bixbyite indium oxide, Sn-on-In substitution next to an In-site vacancy, defect charge -1, S = 1/2, In positions (6 × O, d_avg = 2.18 Å) and (6 × O, d_avg = 2.19 Å), ~C1 point symmetry; HSE06 (remark: this charge is never the stable one); integrated spin density summed over all In sites -0.02 electrons; integrated spin density summed over all O sites 1.02 electrons; integrated spin density summed over all Sn sites 0.00 electrons